r²SCAN+rVV10 gives the reaction Si-O + HCl → Si-Cl + H-O of one molecule with one Si-O bond in densified amorphous SiO2 (at one 1.62 Å bond picked as typical, with the attacked Si bonded to 4 O, and the leaving O to 2 Si at an angle of 139° to the bond, before the molecule comes) (remark: the glass is a bond-switching model) a Bader charge of the attacked Si of 3.27 e and a Bader charge of the leaving O of -1.64 e.

r²SCAN+rVV10 gives the reaction Si-C + CH3OH → Si-OCH3 + H-C of one molecule with one Si-C bond in organosilicate glass (SiCOH) with 25% of the bridging O atoms replaced by CH<sub>2</sub> (Si<sub>32</sub>C<sub>16</sub>O<sub>48</sub>H<sub>32</sub> supercell) (saddle-point configuration for scission of one 1.88 Å bond selected as typical, 2 O and 2 C on the attacked Si, 2 H and 2 Si on the outgoing C, whose other bonds start at 107°, 108° and 118° to it) (remark: the glass is a bond-switching model) a Bader charge of the attacked Si of 3.06 e, a Bader charge of the leaving C of -1.34 e, a Bader charge of the molecule's O of -1.30 e and a Bader charge of the transferred H of 0.50 e.

r²SCAN+rVV10 gives the reaction Si-Si + HBr → Si-Br + H-Si of one molecule with one Si-Si bond in hydrogenated amorphous silicon carbide (SiC:H) with 42% H (modelled as Si40C44H60) (at one 2.39 Å bond picked as typical, with the attacked Si bonded to 1 H, 2 C and 1 Si, and the leaving Si to 2 C and 2 Si at angles of 95°, 115° and 130° to the bond, with the molecule beside it, before it reacts) (remark: the glass is a bond-switching model) a Bader charge of the attacked Si of 2.02 e, a Bader charge of the leaving Si of 1.60 e, a Bader charge of the molecule's Br of -0.14 e and a Bader charge of the transferred H of 0.14 e.

r²SCAN+rVV10 gives the reaction Si-CH3 + H2S → Si-SH + CH4 of one molecule with one Si-CH3 bond in porous organosilicate glass (SiCOH) with two methyl groups to three Si (modelled as Si27C18O45H54) (at one 1.84 Å bond picked for a low product, with the attacked Si bonded to 3 O and 1 C, and the leaving C to 3 H and 1 Si at angles of 109°, 111° and 113° to the bond, at the transition state) (remark: the glass is a bond-switching model) a Bader charge of the attacked Si of 3.12 e, a Bader charge of the leaving C of -0.46 e, a Bader charge of the molecule's S of -0.44 e and a Bader charge of the transferred H of 0.07 e.

r²SCAN+rVV10 gives the reaction Si-H + CH3OH → Si-OCH3 + H2 of one molecule with one Si-H bond in a-Si:H supercell of composition H<sub>12</sub>Si<sub>108</sub> (hydrogen atomic fraction 10%) (at one 1.49 Å bond picked for a low product, with the attacked Si bonded to 1 H and 3 Si, and the leaving H to 1 Si, before the molecule comes) (remark: a learned potential made the glass) a Bader charge of the attacked Si of 0.75 e and a Bader charge of the leaving H of -0.62 e.

r²SCAN+rVV10 predicts that the reaction Si-O + HF → Si-F + H-O of one molecule with one Si-O bond in glassy Y<sub>2</sub>Si<sub>2</sub>O<sub>7</sub> (pristine network before the molecule arrives, at one representative 1.67 Å bond from the attacked Si in its SiO4 unit to the leaving O, which bridges 2 Si at 123°) (remark: a learned potential made the glass) has a Bader charge of the attacked Si of 3.22 e and a Bader charge of the leaving O of -1.66 e.